First-principles data

HSE06 run on GaSc3O6 [R-3] finished: volume = 11.3 Å³ per atom
strained cells' stresses (r2SCAN+U) run on Pb2Ti4O9F2 [C2/m] finished: longitudinal modulus, as AMSET was given it = 211 GPa
r2SCAN run on Cu2GeTeSe2 [Imm2] finished: formation energy = -0.24 eV per atom
r2SCAN run on Al4CdP4Se [Cm], (001) face finished: surface energy = 0.89 J/m²
G0W0 from r2SCAN run on orthorhombic zinc tin nitride [Pna21] finished: calculated excess of the least direct gap over the band gap by G0W0, before the exciton = 0.00 eV
r2SCANh run on SnGa2Te [I-42d] finished: volume = 29.7 Å³ per atom
HSE06 run on SiSe (silicon monoselenide) [Pmna] finished: least vertical distance from the electrons' band to the next, near its edge, in HSE06, up to 5 eV = 0.75 eV
PBEsol, with HSE06's band energies run on Sr3Ga2As4 [C2/c], carriers: electrons (remark: not converged) finished: electron mobility from full matrix elements, along the best axis = 180 cm²/(V s), weighted electron mobility, the mobility times the density-of-states mass to the power 3/2 = 56 cm²/(V s), momentum relaxation time of electrons = 27 fs